{"compound": "Mn₂FeAl", "space_group": "Pmma, orthorhombic", "method": "r2SCAN", "shear modulus μ [GPa]": 61, "Young modulus [GPa]": 152}
{"compound": "VO2F·H2O", "space_group": "Pc", "method": "r2SCAN+D4", "shear modulus μ [GPa]": 29, "Young modulus [GPa]": 69}
{"compound": "CsHf₂Zr₂N₅", "space_group": "P6₃/mmc, hexagonal", "method": "r2SCAN+rVV10", "shear modulus μ [GPa]": 99, "Young modulus [GPa]": 247}
{"compound": "Mg2Hf4TiNbN8", "space_group": "I4/mmm", "method": "r2SCAN", "shear modulus μ [GPa]": 190, "Young modulus [GPa]": 459}